{"formula": "tetragonal FeNi₉Ti₂", "sg": "P4/mmm, No. 123", "xc": "hybrid DFT (HSE06)", "volume [Å³ per atom]": 11.3}